Simulation summary

PBEsol+D3(BJ) predicts that a (100)-oriented Rb2GeClBr3 surface (Immm) (slab thickness = 12.9 Å) has a CBM depth below vacuum of 3.1 eV.
DFT-HSE06 gives Ge_Al (next to 6 Al and 6 Nb) in Nb3Al5 (P4/mmm) (1 out of 20) a D(E) averaged from about 0.4 eV below to about 0.4 eV above E_F of 0.354 states/eV per atom.
DFT (LDA) predicts that Se_Te in Pb7S6Te (R-3m) (1 out of 4) has a calculated HOMO-LUMO gap of 0.017 eV.
DFT-HSE06 gives Zr5NiZn4 (P4/mmm) a D(E) averaged from about 0.2 eV below to about 0.2 eV above E_F of 0.616 states/eV per atom.
DFT-r2SCAN predicts that a neutral Sc-on-Mg antisite (site 1 of 2) in Mg3ScPt12 (P4/mmm) (32-atom cell, from the pure elements) has an E_f of -2.1 eV.
DFT-HSE06 gives neutral v_W in V2W2CN3 (Fmm2) (simulation box of 24 atoms) a D(E) averaged from about 0.4 eV below to about 0.4 eV above E_F of 0.095 states/eV per atom, a spin polarisation in the vicinity of the Fermi level of 38.55 %, a total magnetization of the cell of 3.063 Bohr magnetons and a largest local spin magnetic moment μ_spin of 1.110 Bohr magnetons.
DFT-r2SCAN predicts that neutral B_i in Nb3SiN (Cmcm) (simulation box of 30 atoms) has a D(E) averaged from about 0.4 eV below to about 0.4 eV above E_F of 0.445 states/eV per atom.
DFT-r2SCAN predicts that Cd_In in InAlP2 (I-42d) (1 out of 8) has a lattice constant a of 5.670 angstrom, a c-axis length of 11.38 angstrom, an average distance from the impurity site to the 4 nearest atoms of 2.568 angstrom and a volume change per atom of -0.010 %.
DFT-r2SCAN predicts that a (110)-oriented CaSc4Ni5 surface (P4/mmm) (slab thickness = 6.7 Å) has a work function φ of 3.4 eV.
DFT-HSE06 gives In2SnO5 (Cmcm) a calculated smallest valence-to-conduction band gap at the same k-point of 3.084 eV.
DFT-PBEsol gives Rh3Co4 (R3m) (remark: without LO-TO splitting) a highest-frequency Γ mode without LO–TO splitting of 282 1/cm.
r2SCAN+SOC predicts that a (010)-oriented PdTeSe surface (P21/m) (slab thickness = 5.9 Å) has a D(E) averaged from about 0.2 eV below to about 0.2 eV above E_F of 0.462 states/eV per atom.
RPA@r2SCAN predicts that Zr2SeS (Pc) has an enthalpy of formation of -1.7 eV per atom.
HSE12 gives neutral V_Bi (5-fold site) in Sr2Pd4GeBi3 (P-4m2) (simulation box of 30 atoms) a D(E) averaged from about 0.4 eV below to about 0.4 eV above E_F of 0.416 states/eV per atom.
DFT-PBEsol predicts that Ru_Zn in chalcopyrite-type ZnSiP2 (6.25% Ru doping) has a total magnetization of the cell of 2 Bohr magnetons and a largest local spin magnetic moment μ_spin of 0.650 Bohr magnetons.
DFT-r2SCAN gives a (110)-oriented Ti2CrZn surface (P4/mmm) (slab thickness = 10.8 Å) a D(E) averaged from about 0.2 eV below to about 0.2 eV above E_F of 1.196 states/eV per atom.
DFT-HSE06 predicts that TiPSe (Immm) (remark: doubtful: it includes the strain energy of another functional's geometry) has an enthalpy of formation of -1.1 eV per atom.
DFT-HSE06 gives neutral V_O in NaTlO2 (P63/mmc) (simulation box of 32 atoms) a calculated largest E_g near the Fermi energy of 1.102 eV and a calculated HOMO-LUMO gap of 1.102 eV.
DFT-PBEsol gives a (100)-oriented La2Ni2Ga surface (C2/c) (slab thickness = 13.6 Å) a surface energy of 1.0 J/m².
optB88-vdW gives neutral N_i in LaRuPd2Al4 (R-3m) (relative to the pure elements, supercell of 32 atoms) (remark: doubtful: it includes the strain energy of another functional's geometry) an E_f of -1.5 eV.
DFT-PBEsol gives a (001)-oriented IrSbTe surface (P213) (slab thickness = 9.6 Å) a CBM depth below vacuum of 4.6 eV.
optB88-vdW gives neutral N_i in Hf2TiGe2 (P4/mbm) (simulation box of 30 atoms) a D(E) averaged from about 0.4 eV below to about 0.4 eV above E_F of 0.642 states/eV per atom.
DFT-r2SCAN gives a (010)-oriented MgSc5N6 surface (C2/m) (slab thickness = 4.7 Å) a surface energy of 3.3 J/m².
r2SCAN+D3(BJ) gives I substituting for S (site 1 of 5) in ZrSn3S5Te3 (P3m1) (1 in 15) a lattice constant a of 3.842 angstrom, a c-axis length of 25.45 angstrom, an average distance from the impurity site to the 3 nearest atoms of 3.069 angstrom and a volume change per atom of 3.063 %.
OFR2 predicts that neutral Mn_Pd (10-fold site) in MnPd5Bi (P4/mmm) (simulation box of 28 atoms) has a D(E) averaged from about 0.4 eV below to about 0.4 eV above E_F of 0.416 states/eV per atom, a spin polarisation in the vicinity of the Fermi level of 7.86 %, a total magnetization of the cell of 22.86 Bohr magnetons and a largest local spin magnetic moment μ_spin of 4.032 Bohr magnetons.
LAK gives Bi substituting for Se (next to 6 Pb) in MgPb2Se3 (P-3m1) (1 in 12) (remark: doubtful: it includes the strain energy of another functional's geometry) a substitution energy E_sub of 2.9 eV.
DFT-r2SCAN gives a (010) surface slab of Cs4RuO4 (around 13 Å in thickness, indices relative to the ordered structure's axes, outermost O exchanged for S) a work function φ of 1.6 eV.
HLE17 gives Zr2Ti2BiSb (I4mm) a D(E) averaged from about 0.2 eV below to about 0.2 eV above E_F of 0.794 states/eV per atom.
r2SCAN+SOC gives NbIr3 (P63/mmc) an enthalpy of formation of -0.7 eV per atom.
DFT-r2SCAN predicts that a (10-10)-oriented Ba2TiMnSe6 surface (P-3m1) (slab thickness = 12.0 Å) (remark: not the ground state) has a work function φ of 4.2 eV.
DSH gives As_O in reidite (ZrSiO4) (1 out of 16) a calculated largest E_g near the Fermi energy of 2.502 eV, a calculated HOMO-LUMO gap of 2.502 eV, a total magnetization of the cell of 1 Bohr magnetons and a largest local spin magnetic moment μ_spin of 0.345 Bohr magnetons. In experiments on undoped ZrSiO4 (amorphous), the band gap is 6.0 eV.
PET-OMat-S (machine-learned potential) predicts that CaHf2Ir2 (I4/mmm) has a volume of 22 Å^3/atom.